With TM, we obtain for orthorhombic CdHg4SeTe4 (No. 44) (remark: doubtful: it includes the strain energy of another functional's geometry) an E_form of -0.12 eV atom⁻¹.

With DFT (PBEsol), we obtain for tetragonal TaPt (No. 123) an E_form of -0.67 eV atom⁻¹.

Calculations on hexagonal Sc2TeSe (No. 187) with HSE06 hybrid DFT (remark: doubtful: it includes the strain energy of another functional's geometry) yield an E_form of -1.52 eV atom⁻¹.

Calculations on monoclinic Zr2NbSe6 (No. 12) with r2SCAN+SOC (remark: doubtful: it includes the strain energy of another functional's geometry) yield an E_form of -1.33 eV atom⁻¹.

With PET-OMAD-S (machine-learned potential), we obtain for In3GaAl2AsP5 (Cm) an E_form of -0.33 eV atom⁻¹.

With PET-MAD-S 1.6 (machine-learned potential), we obtain for Ba2CP2Br2 (C2/m) an E_form of -1.37 eV atom⁻¹.

With WC, we obtain for orthorhombic Hf4TiW (No. 38) an E_form of 0.10 eV atom⁻¹.

With MS1, we obtain for hexagonal ScRuIn (No. 189) (remark: doubtful: it includes the strain energy of another functional's geometry) an E_form of -0.38 eV atom⁻¹.

Calculations on orthorhombic SrCrMn2F8 (No. 65) with r2SCAN+rVV10 (remark: not the ground state; doubtful: it includes the strain energy of another functional's geometry) yield an E_form of -3.14 eV atom⁻¹.

Calculations on Ti8In (I4/mmm) with DFT (PBEsol) yield an E_form of -0.06 eV atom⁻¹.

Calculations on tetragonal YIrSi3 (No. 107) with HSE06 hybrid DFT (remark: doubtful: it includes the strain energy of another functional's geometry) yield an E_form of -0.89 eV atom⁻¹.

With r2SCAN meta-GGA, we obtain for cubic BaSr (No. 227) an E_form of 0.00 eV atom⁻¹.